First-principles data

At the SevenNet-l3i5 (machine-learned potential) level, gold zinc germanide (AuZn2Ge) in #194 shows a heat of formation of 0.0 eV atom⁻¹. At the PBEsol level, intermetallic SrCu2Al in #166 shows a heat of formation of -0.2 eV atom⁻¹. At the PBEsol level, cadmium silver titanium sulfide (CdAg2TiS4) in #82 shows a min. optical phonon freq. at Γ (imag. as negative) of 31.69 cm⁻¹, a mean high-frequency relative permittivity of 8.738 and a long-wavelength refractive index n_∞ averaged over polarisation directions of 2.956. According to PBEsol, Al1 Se1 Te1 in #1 (with the lattice vectors of ScTeSe) has an average distance from each atom to its closest neighbor of 2.509 Å and a mean distance d_avg of the 8 nearest atoms from the Al site of 2.866 Å.